Crystal  Space group  Method  Result  experiment
Mg2PbN  Cmcm  r2SCAN meta-GGA  formation enthalpy -0.52 eV atom⁻¹  -
O3 Sc2  Pbcn  r2SCAN meta-GGA  formation enthalpy -3.80 eV atom⁻¹  O3 Sc2 (C-type (bcc), Ia-3): formation enthalpy -1909 kJ/mol (298.15 K)
Cu1 Mg3 O4  P4₁22  r2SCAN+U+rVV10  mean atomic volume 9.3 Å^3/atom  -
K2 Pd1 Po1 Se1  Imm2  vdW-DF-cx  net spin moment 0.00 Bohr magnetons per atom  -